Calculated properties

Crystal & Symmetry & Functional & Result \\
\hline
BaNNbO₂ & Pma2, no. 28 & r²SCAN & effective mass of electrons 0.26 m_0 \\
CdO₅SiSn & C2/c, no. 15 & a fit to the RPA's screening (on r2SCAN's bands) & inverse screening length μ 1.42 Å⁻¹ \\
Sc6Ir7Al16 & Fm-3m & r²SCAN & mass density 7.29 g cm⁻³; decomposition energy ΔEd (compound minus competing phases) 6 meV per atom; atomisation energy per atom 5.48 eV per atom; DOS(EF) 0.47 per eV per atom \\
Na₂O₃Ti & C2/c, no. 15 & r2SCAN+rVV10 & net spin moment 0.00 μB per atom \\
Ba₂HfO₆Sn & Fm3̄m, no. 225 & GGA-PBEsol & calculated lowest direct bandgap 4.08 eV \\
Ti2Sn & P21/m & r²SCAN & net spin moment 0.00 μB per atom \\
Bi₂O₃ & Iba2, no. 45 & G0W0@r2SCAN (with r2SCAN's spin-orbit coupling added) & calculated Eg^dir (G0W0+SOC) 3.41 eV; lowest direct bandgap relative to the fundamental bandgap (one-shot GW with spin-orbit interaction) 0.27 eV \\
SSe₃W₂ & P6̄m2, no. 187 & optB86b-vdW & mass density 8.84 g cm⁻³; decomposition energy ΔEd (compound minus competing phases) 10 meV per atom \\
double perovskite Bi₂CrFeO₆ & - & r2SCAN, averaged at 300 K & ⟨mh*⟩ 2.90 m_0 \\
AuPSi & R3m, no. 160 & HSE06 & total (electronic + ionic) dielectric constant 11.5 \\
Sr2NF & R-3m & G0W0@r2SCAN (with r2SCAN's spin-orbit coupling added) & calculated Eg^dir (G0W0+SOC) 2.97 eV; lowest direct bandgap relative to the fundamental bandgap (one-shot GW with spin-orbit interaction) 0.08 eV \\
GeNi₂SiSr & I4mm, no. 107 & GGA-PBEsol & E_f -0.58 eV per atom \\
LuHCl & R-3m & r2SCAN+rVV10 & atomic volume 16.8 Å³/atom \\
S₃Y₂ & R3̄c, no. 167 & PET-OMAD, Reuss's bound at 300 K (on a structure that the potential relaxed and DFT didn't) & MLFF Reuss bound on the bulk modulus at room temperature 74 GPa \\
DyPdGa & Pnma & r²SCAN & fully quasi-harmonic mean linear thermal expansivity at room temperature computed with r2SCAN 14.1 ppm/K; percentage of the positive CTE contribution offset by negative-Grüneisen modes at room temperature (r2SCAN) 0.0 % \\
Ac₂O₉Zr₃ & P1̄, no. 2 & HSE06 & calculated band gap Eg 5.34 eV \\